compound, space group, method, formation energy from the elements [eV per atom], experiment
CuAl2-type Mo2B, -, HSE06, -0.3, formation enthalpy -25.5 kcal/mol (298 K)
AlRuTa, "Amm2, #38", GGA-PBEsol, -0.3, -